amorphous InGaZnO4 of low density (5.24 g/cm³), In atom (bonded to 5 O; 3.39 Å from the defect) at an O vacancy holding two H (charge 0; as two H on metals; the missing O was bonded to 2 Ga and 1 Zn; nearest metals Ga at 1.9 Å, Zn at 2.1 Å, Ga at 2.2 Å, In at 3.4 Å and Ga at 3.7 Å) / HSE06 on r2SCAN geometries (remark: such values missed their lab check, which had only other elements; a learned potential made the glass) / ¹¹⁵In quadrupolar coupling constant C_Q -286 MHz